Simulation summary

crystal, space group, case, functional, result
scandium monocarbide, "Pnma, orthorhombic", -, r2SCAN, elastic constant (C44) 95.6 GPa; elastic constant (C55) 101 GPa; elastic constant (C66) 95.3 GPa
magnesium orthostannate, "Pbam, orthorhombic", -, r2SCAN, mean Bader charge (Mg) 1.75 e; mean Bader charge (Sn) 2.55 e; mean Bader charge (O) -1.51 e
Ca2 In2 Mg1, "P4/mbm, tetragonal", -, r2SCAN, absorption of a small sphere in water (400 to 700 nm) 30 μm²/μm³; absorption of a small sphere in water (700 to 1350 nm) 5.6 μm²/μm³
Y6Ni2Zn, Immm, -, r2SCAN, nearest neighbours (Ni–Ni) 2.30 Å; nearest neighbours (Y–Ni) 2.74 Å; nearest neighbours (Y–Zn) 3.00 Å
As1 Ba6 Rh2, "C2/m, monoclinic", -, r2SCAN+rVV10, elastic constant (C44) 4.7 GPa; elastic constant (C55) 12.2 GPa; elastic constant (C66) 23.2 GPa; elastic constant (C15) -3.7 GPa; elastic constant (C25) -6.0 GPa; elastic constant (C35) 10.0 GPa
Cu3 Mn2 O8, "P1̄, triclinic", -, r2SCAN+U, magnetic moment 0.00 μB/atom
Fr1 S2 Yb1, "R3̄m, rhombohedral", -, r2SCAN+rVV10, plasma frequency 0.53 eV; rms Fermi velocity 0.98 ×10⁵ m/s; resistivity times mean free path 226 ×10⁻¹⁶ Ω m²; lowest plasma frequency 0.16 eV; highest plasma frequency 0.64 eV; resistivity times mean free path along best axis 160 ×10⁻¹⁶ Ω m²
CsRb2Cd2Cl7, I4/mmm, -, r2SCAN+rVV10 shifted to the HSE06 gap, onset of direct absorption at 1 per μm 4.46 eV; computed onset above band gap 0.56 eV; onset of direct absorption at 10 per μm 5.98 eV; direct absorption at 589 nm 0.00 per μm; efficiency of an ideal solar cell 0.5 μm thick by direct absorption 0.0 %
Ca2Ni4InAs3, P-4m2, -, r2SCAN, width of hyperbolic range 0.00 eV; mean interband ε2 from 800 to 2500 nm 25
Au2 La3 Zn4, "C2/m, monoclinic", -, r2SCAN, permittivity at 633 nm (ε1) -10; permittivity at 633 nm (ε2) 13
Ag2 Be1 Br4, "I4̄2m, tetragonal", -, r2SCAN+rVV10, formation energy -0.69 eV/atom
Ge3 Ir4 Nb1 Y2, "P4̄m2, tetragonal", recoil-free γ-ray resonance absorption by iridium-193, r2SCAN, mean isomer shift against Ir metal 0.39 mm/s
Cs6 Nb1 P4, "P6₃mc, hexagonal", -, HSE06, computed least direct gap 0.21 eV
Ce1 Ir2 Sn2, "P4/nmm, tetragonal", -, r2SCAN, log moment slope with log volume 0.69; hydrostatic bulk modulus 135 GPa
Br6 Li2 Sn1, "R3̄, rhombohedral", -, r2SCAN+rVV10, formation energy -1.21 eV/atom
Au1 Mg1 Ni4, "F4̄3m, cubic", -, r2SCAN, absorption of a small sphere in water (400 to 700 nm) 17 μm²/μm³; absorption of a small sphere in water (700 to 1350 nm) 4.8 μm²/μm³